First-principles data

With PBE0@PBE, we obtain for rhombohedral ZnMgSe2 (space group R3m) a calculated minimum direct band gap of 3.375 eV.
With PBEsol, we obtain for rhombohedral TiMgS3 (space group R-3) (remark: without LO-TO splitting) an ω_max(Γ) of 355 cm^-1.
Calculations on hcp cadmium metal (space group P63/mmc) with LDA yield a N(E) within ~0.2 eV of E_F of 0.222 states/eV per atom, a mean carrier speed at the Fermi energy of 14.07 10⁵ m/s, a Drude ħω_p (rms average over x, y and z) of 7.997 eV, a ħω_p,ab of 7.785 eV, a c-axis Drude plasma frequency of 8.405 eV and an orientation-averaged ρλ product of 12.11 10⁻¹⁶ Ω m².
Calculations on orthorhombic SiGe (space group Imm2) with PET-MAD-S 1.6 (machine-learned potential) yield a formation energy per atom of 0.1 eV per atom.
With PBEsol, we obtain for cubic BiAgK2Cl6 (space group Fm-3m) a V/N of 30 A^3/atom.
With PBEsol, we obtain for rhombohedral TaAlC2 (space group R-3m) (remark: without LO-TO splitting) an ω_max(Γ) of 745 cm^-1.
Calculations on trigonal Mg2ZnN2 (space group P-3m1) with r²SCAN yield a V/N of 11 A^3/atom.
Calculations on Au2Bi (space group Fd-3m) with TPSS yield a N(E) within ~0.2 eV of E_F of 0.228 states/eV per atom.
Calculations on body-centered cubic zirconium with WC yield a N(E) within ~0.4 eV of E_F of 1.751 states/eV per atom.
With PET-OMAD-S (machine-learned potential), we obtain for MgTe (space group Fm-3m) a longitudinal wave velocity of the polycrystalline aggregate of 4.372 km s⁻¹, a polycrystalline transverse sound velocity of 2.509 km s⁻¹ and an elastic Debye temperature θ_D of 281.0 K.
Calculations on tetragonal Al5CuTaW (space group P4/mmm) with PBE yield a V/N of 15 A^3/atom.
With vdW-DF2, we obtain for rhombohedral AlBNP (space group R3m) a V/N of 12 A^3/atom.